Simulation summary

We ran r2SCAN on La₃Si₂O₇Cl₃ (#4) and found that its elastic tensor component C46 is -3.1 GPa.
We ran r2SCAN on NbO(PO₄) (niobium oxide phosphate) (#33) and found that its E_form is -2.69 eV/atom.
When p-type conduction in BaBi₄O₆Br₂ (#139) is calculated with r2SCAN with spin–orbit coupling (remark: The undoped crystal's own electrons and holes change the coefficient by 10 μV/K or more up to 10²¹ per cm³ at 300 K, up to 10²¹ at 600 K and up to 10²¹ at 900 K, and the second set's often at heavier doping and lower temperature too. Those values, of which some even have their sign reversed, hang on the overlap, and on giving electrons and holes the same relaxation time. r2SCAN can close a real gap. HSE06 gives these bands a gap of 0.05 eV), the Seebeck coefficient (1e+18 cm⁻³ doping, 300 K) is -2 uV/K, the Seebeck coefficient (1e+19 cm⁻³ doping, 300 K) is -2 uV/K, the Seebeck coefficient (1e+20 cm⁻³ doping, 300 K) is -1 uV/K and the Seebeck coefficient (1e+21 cm⁻³ doping, 300 K) is 7 uV/K.
We ran r2SCAN with spin–orbit coupling on free carriers (electrons) in strontium titanium oxide (SrTi₂O₅) (#5) and found that its Seebeck coefficient (1e+18 cm⁻³ doping, 900 K) is -663 uV/K, its Seebeck coefficient (1e+19 cm⁻³ doping, 900 K) is -465 uV/K, its Seebeck coefficient (1e+20 cm⁻³ doping, 900 K) is -271 uV/K and its Seebeck coefficient (1e+21 cm⁻³ doping, 900 K) is -105 uV/K.
We ran r2SCAN on BaGe₂F₆ (#15) and found that its rms atomic displacement of barium per Cartesian direction at 0 K is 0.041 Å, its rms atomic displacement of germanium per Cartesian direction at 0 K is 0.051 Å and its rms atomic displacement of fluorine per Cartesian direction at 0 K is 0.075 Å.
When CuAlSiSe4 (I-4) is calculated with r2SCAN (remark: signs depend on the cell's orientation), the piezoelectric matrix element e14 (stress-charge form) is -0.04 C/m², the piezoelectric matrix element e15 (stress-charge form) is 0.04 C/m², the piezoelectric matrix element e31 (stress-charge form) is 0.06 C/m² and the piezoelectric matrix element e36 (stress-charge form) is -0.10 C/m².
We ran r2SCAN on Li2Al2Si3O10·2H2O (Fdd2) and found that its u_rms(Li) along a at 298 K is 0.137 Å, its u_rms(Li) along b at 298 K is 0.173 Å, its √⟨u_c²⟩ of Li at 298 K is 0.156 Å, its u_rms(Al) along a at 298 K is 0.089 Å, its u_rms(Al) along b at 298 K is 0.075 Å and its √⟨u_c²⟩ of Al at 298 K is 0.086 Å.
We ran HSE06 with spin–orbit coupling on p-type conduction in barium bismuth indium sulfide (Ba₂BiInS₅) (#36) and found that its Seebeck coefficient (1e+18 cm⁻³ doping, 900 K) is 688 uV/K, its Seebeck coefficient (1e+19 cm⁻³ doping, 900 K) is 490 uV/K, its Seebeck coefficient (1e+20 cm⁻³ doping, 900 K) is 293 uV/K and its Seebeck coefficient (1e+21 cm⁻³ doping, 900 K) is 104 uV/K.
We ran r2SCAN with spin–orbit coupling on free carriers (electrons) in kesterite copper zinc tin selenide (remark: The undoped crystal's own electrons and holes change the coefficient by 10 μV/K or more up to 10¹⁸ per cm³ at 300 K, up to 10¹⁹ at 600 K and up to 10¹⁹ at 900 K, and the second set's often at heavier doping and lower temperature too. Those values hang on the gap, and on giving electrons and holes the same relaxation time. r2SCAN usually makes a gap too narrow. HSE06 gives these bands a gap of 0.75 eV) and found that its max. power factor/τ (T = 300 K) is 3.8 ×10¹⁰ W/(m K² s), its max. power factor/τ (T = 600 K) is 12 ×10¹⁰ W/(m K² s) and its max. power factor/τ (T = 900 K) is 23 ×10¹⁰ W/(m K² s).
We ran r2SCAN and HSE06 on Li₂Cu₅Si₄O₁₄ (#2) and found that its centre of the most intense infrared absorption band is 897 cm^-1, its intensity of the strongest infrared line is 2221 km/mol, its IR intensity summed over all modes is 16287 km/mol and its highest polar LO phonon frequency is 1076 cm^-1.
We ran r2SCAN with spin–orbit coupling on free carriers (electrons) in Ba₃In₂O₅Te (#123) (remark: The undoped crystal's own electrons and holes change the coefficient by 10 μV/K or more up to 10¹⁹ per cm³ at 300 K, up to 10¹⁹ at 600 K and up to 10¹⁹ at 900 K, and the second set's often at heavier doping and lower temperature too. Those values hang on the gap, and on giving electrons and holes the same relaxation time. r2SCAN usually makes a gap too narrow. HSE06 gives these bands a gap of 0.42 eV) and found that its max. power factor/τ (T = 300 K) is 1.7 ×10¹⁰ W/(m K² s), its max. power factor/τ (T = 600 K) is 4.6 ×10¹⁰ W/(m K² s) and its max. power factor/τ (T = 900 K) is 8.2 ×10¹⁰ W/(m K² s).
When p-type conduction in α-hexaboron monoxide is calculated with HSE06 with spin–orbit coupling, the peak relaxation-time-normalized power factor at 600 K with S at least 100 μV K⁻¹ in absolute value is 42 ×10¹⁰ W/(m K² s).
When Sc₂(TeO₃)₃ (scandium(III) tellurite) (#176) (calculated at 600 K) is calculated with r2SCAN, the median velocity of phonons carrying heat along the best-conducting direction is 1.9 km/s and the median τph (heat carriers, highest-κ direction) is 3.3 ps.
We ran HSE06 with spin–orbit coupling on holes in HgZnTe2 (Cm) and found that its max. power factor/τ (T = 300 K) is 4.5 ×10¹⁰ W/(m K² s), its max. power factor/τ (T = 600 K) is 15 ×10¹⁰ W/(m K² s) and its max. power factor/τ (T = 900 K) is 29 ×10¹⁰ W/(m K² s).
When p-type conduction in CaCuSF (#129) is calculated with r2SCAN with spin–orbit coupling, the Seebeck coefficient (1e+18 cm⁻³ doping, 300 K) is 670 uV/K, the Seebeck coefficient (1e+19 cm⁻³ doping, 300 K) is 472 uV/K, the Seebeck coefficient (1e+20 cm⁻³ doping, 300 K) is 276 uV/K and the Seebeck coefficient (1e+21 cm⁻³ doping, 300 K) is 91 uV/K.
We ran r2SCAN on the Sr 3d core level of SrRh2P2 (I4/mmm) (reference: strontium, in space group 225) and found that its Fermi-level-referenced binding energy (BE) is 133.59 eV, its XPS chemical shift is -0.61 eV, its core-level binding energy shift due to initial-state effects is -0.82 eV and its core-hole screening contribution to the binding energy shift is 0.21 eV.
When SrZn(SeO₄)₂ (#148) is calculated with r2SCAN, the high-frequency dielectric constant ε∞ is 3.18, the ionic dielectric constant ε_ion is 8.53, the refr. index is 1.78, the refractive index anisotropy (Δn) is 0.048, the electronic zero-frequency reflectivity R(0) is 0.079 and the electronic polarizability αe is 15.5 Å³ per formula unit.
We ran r2SCAN+U on iron chromium oxide (FeCrO₃) (#148) (calculated at 300 K) and found that its cubic anharmonic force as a percentage of the harmonic force at classical thermal displacements is 14, its percentage contribution of four-phonon processes to the scattering of heat-carrying phonons is 4 and its percentage of κ_lat carried by phonon coherences is 2.
When C₆H₆Li₂O₆ (#12) is calculated with HSE06, the high-frequency dielectric constant ε∞ is 3.01, the refr. index is 1.74, the refractive index anisotropy (Δn) is 0.147, the electronic zero-frequency reflectivity R(0) is 0.072 and the electronic polarizability αe is 16.7 Å³ per formula unit.
We ran r2SCAN on PtF₄ (platinum(IV) fluoride) (#43) and found that its centre wavenumber of the strongest Raman band is 565 cm^-1, its area percentage of the strongest Raman peak is 32, its Raman efficiency of the strongest peak is 1400 ×10⁻⁹ per cm per sr, its summed Raman efficiency ΣS_i (all peaks) is 4400 ×10⁻⁹ per cm per sr and its mean optical dielectric constant is 3.61.
When electrons in α-TeO2 (P41212) is calculated with r2SCAN with spin–orbit coupling, the max. power factor/τ (T = 300 K) is 17 ×10¹⁰ W/(m K² s), the max. power factor/τ (T = 600 K) is 38 ×10¹⁰ W/(m K² s) and the max. power factor/τ (T = 900 K) is 52 ×10¹⁰ W/(m K² s).
When RbO₂H₂F (#113) is calculated with r2SCAN, the √⟨u_c²⟩ of Rb at 298 K is 0.162 Å, the √⟨u_⊥c²⟩ of Rb at 298 K is 0.162 Å, the √⟨u_c²⟩ of O at 298 K is 0.194 Å, the √⟨u_⊥c²⟩ of O at 298 K is 0.185 Å, the √⟨u_c²⟩ of H at 298 K is 0.191 Å and the √⟨u_⊥c²⟩ of H at 298 K is 0.197 Å.
When niobium iridium sulfide (NbIrS₄) (#31) is calculated with r2SCAN with spin–orbit coupling (remark: The undoped crystal's own electrons and holes change the coefficient by 10 μV/K or more up to 10¹⁸ per cm³ at 300 K, up to 10²⁰ at 600 K and up to 10²⁰ at 900 K, and the second set's often at heavier doping and lower temperature too. Those values, of which some even have their sign reversed, hang on the gap, and on giving electrons and holes the same relaxation time. r2SCAN usually makes a gap too narrow. HSE06 gives these bands a gap of 0.85 eV), the intrinsic Seebeck coefficient at 300 K with DOS scattering is -181 uV/K, the intrinsic Seebeck coefficient at 600 K with DOS scattering is -152 uV/K and the intrinsic Seebeck coefficient at 900 K with DOS scattering is -180 uV/K.
When thallium mercury tin selenide (Tl₂HgSnSe₄) (#121) is calculated with r2SCAN+rVV10 and r2SCAN (remark: signs depend on the cell's orientation), the piezoelectric matrix element e14 (stress-charge form) is 0.23 C/m² and the piezoelectric matrix element e36 (stress-charge form) is 0.25 C/m².